DFT results

At the rev-vdW-DF2 level, an ordered monolayer of the phosphonic acid C6H2F5O3P (R-PO(OH)2 → RPO3H* + H*, R = pentafluorophenyl, H* on a surface anion) on bare GaN(10-10) surface (packing density 3.04 molecules/nm², 1 per supercell) (remark: this kind of calculation missed its lab check; protons moved, so the layer isn't quite the equation's product) shows a monolayer thickness (from the uncoated surface's top atom to the molecules', not counting H) of 7.6 Å.
According to rev-vdW-DF2, an ordered monolayer of the carboxylic acid C13H10O2 (R-COOH → RCOO* + ½ H2, R = biphenyl-4-yl) on unmodified iridium (111) (packing density 3.93 molecules/nm², 2 per supercell) (remark: this kind of calculation missed its lab check) has a monolayer thickness (from the uncoated surface's top atom to the molecules', not counting H) of 11.2 Å.
According to rev-vdW-DF2, an ordered monolayer of the phosphonic acid C18H39O3P (R-PO(OH)2 → RPO3H* + ½ H2, R = octadecyl) on bare Ni(111) (3.85 molecules per nm², 1 per cell) (remark: this kind of calculation missed its lab check) has a monolayer thickness (from the uncoated surface's top atom to the molecules', not counting H) of 18.6 Å.
According to rev-vdW-DF2, an ordered monolayer of the carboxylic acid C5H10O2 (R-COOH → RCOO* + H*, R = butyl, H* on a surface anion) on bare tetragonal SrTiO3(001), TiO2-ended (packing density 4.95 molecules/nm², 3 per supercell) (remark: this kind of calculation missed its lab check) has a monolayer thickness (from the uncoated surface's top atom to the molecules', not counting H) of 7.3 Å.
At the rev-vdW-DF2 level, an ordered monolayer of the sulfonic acid C6H6O3S (R-SO3H → RSO3* + H*, R = phenyl, H* on a surface anion) on β-Ga2O3, clean (010) surface (packing density 1.46 molecules/nm², 1 per supercell) (remark: this kind of calculation missed its lab check) shows a monolayer thickness (from the uncoated surface's top atom to the molecules', not counting H) of 4.1 Å.
According to rev-vdW-DF2, an ordered monolayer of the thiol C18H38S (R-SH → RS* + H*, R = octadecyl, H* on a surface anion) on bare GeO2(110) in the rutile structure (packing density 3.74 molecules/nm², 2 per supercell) (remark: this kind of calculation missed its lab check; sensitive to the slab's thickness) has a monolayer thickness (from the uncoated surface's top atom to the molecules', not counting H) of 16.0 Å.
According to rev-vdW-DF2, an ordered monolayer of the phosphonic acid C7H9O3P (R-PO(OH)2 → RPO3H* + ½ H2, R = benzyl) on bare Pt(111) (5 molecules per nm², 2 per cell) (remark: this kind of calculation missed its lab check) has a monolayer thickness (from the uncoated surface's top atom to the molecules', not counting H) of 8.4 Å.
According to rev-vdW-DF2, an ordered monolayer of the phosphonic acid C4H11O3P (R-PO(OH)2 → RPO3* + H2, R = butyl) on bare NiAl(110) surface (packing density 3.46 molecules/nm², 2 per supercell) (remark: this kind of calculation missed its lab check; the molecules pull a cation off the surface, and may etch it) has a monolayer thickness (from the uncoated surface's top atom to the molecules', not counting H) of 6.2 Å.
At the rev-vdW-DF2 level, an ordered monolayer of the phosphonic acid C6H7O3P (R-PO(OH)2 → RPO3H* + ½ H2, R = phenyl) on bare WC(0001), ending in W (3.9 molecules per nm², 2 per cell) (remark: this kind of calculation missed its lab check) shows a monolayer thickness (from the uncoated surface's top atom to the molecules', not counting H) of 7.3 Å.
At the rev-vdW-DF2 level, an ordered monolayer of the phosphonic acid C12H24F3O3P (R-PO(OH)2 → RPO3H* + ½ H2, R = 12,12,12-trifluorododecyl) on bare Ta(110) (4.35 molecules per nm², 1 per cell) (remark: this kind of calculation missed its lab check) shows a monolayer thickness (from the uncoated surface's top atom to the molecules', not counting H) of 16.7 Å.
At the rev-vdW-DF2 level, an ordered monolayer of the alcohol C12H26O (R-OH → RO* + H*, R = dodecyl, H* on a surface anion) on alpha-phase Al2O3 with a clean exposed (1-102) plane (packing density 4.11 molecules/nm², 1 per supercell) (remark: this kind of calculation missed its lab check) shows a monolayer thickness (from the uncoated surface's top atom to the molecules', not counting H) of 12.2 Å.
At the rev-vdW-DF2 level, an ordered monolayer of the phosphonic acid C6H6F9O3P (R-PO(OH)2 → RPO3H* + ½ H2, R = 1H,1H,2H,2H-perfluorohexyl) on bare TiN(100) (3.2 molecules per nm², 2 per cell) (remark: this kind of calculation missed its lab check) shows a monolayer thickness (from the uncoated surface's top atom to the molecules', not counting H) of 10.0 Å.
At the rev-vdW-DF2 level, an ordered monolayer of the phosphonic acid C12H11O3P (R-PO(OH)2 → RPO3H* + ½ H2, R = biphenyl-4-yl) on bare Al(111) (3.63 molecules per nm², 1 per cell) (remark: this kind of calculation missed its lab check) shows a monolayer thickness (from the uncoated surface's top atom to the molecules', not counting H) of 10.3 Å.
At the rev-vdW-DF2 level, an ordered monolayer of the thiol C7H8S (R-SH → RS* + ½ H2, R = benzyl) on unmodified silver (111) (packing density 3.97 molecules/nm², 2 per supercell) (remark: this kind of calculation missed its lab check; without the metal adatoms that real thiolates bind) shows a monolayer thickness (from the uncoated surface's top atom to the molecules', not counting H) of 7.0 Å.
According to rev-vdW-DF2, an ordered monolayer of the sulfonic acid C8H18O3S (R-SO3H → RSO3* + H*, R = octyl, H* on a surface anion) on bare SnO2(110) in the rutile structure (packing density 4.66 molecules/nm², 2 per supercell) (remark: this kind of calculation missed its lab check; sensitive to the slab's thickness; not every molecule is bonded to the surface) has a monolayer thickness (from the uncoated surface's top atom to the molecules', not counting H) of 10.9 Å.
At the rev-vdW-DF2 level, an ordered monolayer of the phosphonic acid C6H2F5O3P (R-PO(OH)2 → RPO3H* + H*, R = pentafluorophenyl, H* on a surface anion) on bare wurtzite ZnO(10-10) (3.98 molecules per nm², 2 per cell) (remark: this kind of calculation missed its lab check; protons moved, so the layer isn't quite the equation's product) shows a monolayer thickness (from the uncoated surface's top atom to the molecules', not counting H) of 7.9 Å.